Calculated properties

Task: estimate the HSE06 result for an O vacancy–NH complex near the amorphous SiO<sub>2</sub>/amorphous InGaZnO<sub>4</sub> interface (model 2) (1.3 Å into the amorphous InGaZnO4 from interface 2) (remark: one site in one model; this method missed its lab check).
Answer: isotropic hyperfine coupling constant A<sub>iso</sub> of the 14N nucleus with the most spin density, charge state +1 25.5 MHz